DFT results

[r²SCAN on r²SCAN+rVV10 geometries] freestanding ZrO2 membrane with (001) faces and 6 cation layers, derived from the antipolar orthorhombic Pbca polymorph, indexed on a 10.1 × 5.3 × 5.1 Å cell, bare, doped with 2 La for Zr and 1 O vacancy per 53 Å² cell, dopants in the outermost cation layer (remark: not checked against measurements): dopant solution energy (source: hexagonal La2O3, sink: monoclinic ZrO2) = -0.811 eV per La, change in vacuum-level discontinuity on dopant incorporation (surface near the dopants minus remote surface) = -1.25 eV
[one-shot HSE06 on r²SCAN+rVV10 orbitals and geometries] freestanding anatase-phase (I41/amd) TiO2 nanosheet with (101) faces and 6 cation layers, 2×1 cell, bare, doped with 1 La for Ti and 1 interstitial H per 39 Å² cell, dopants in the middle layers (remark: not checked against measurements): solution energy (taking up hexagonal La2O3 and H2O and giving off rutile TiO2) = 1.425 eV per La